| Crystal | Symmetry | Case | Functional | Remark | Result |
|---|---|---|---|---|---|
| ordered Mg0.75Cd0.25Te | P-43m, no. 215 | Cl interstitial, chemically ordered alloy | r2SCAN+rVV10 | - | chlorine Bader net charge at a total defect charge of -1 -0.96 e |
| Cl on the N sublattice in amorphous HfO2/amorphous SiO2 between TiN(001) electrodes with 1.7 excess O per square nanometre | - | in the electrode's outer plane at interface 1 (with the amorphous HfO2), at a site bonded to 5 Ti, 8.6×10¹³ per cm² | hybrid DFT (HSE06) | one site in one model | charge state of the Cl atom by Bader charge partitioning -0.79 e |